Simulation summary

compound; symmetry; system; method; remark; dissolution energy of Be with elemental bulk Be and Ru as reference states [eV]
RuAl; Pm-3m; beryllium at the ruthenium position (BeRu); RPBE on r2SCAN geometries; not checked against measurements; 0.84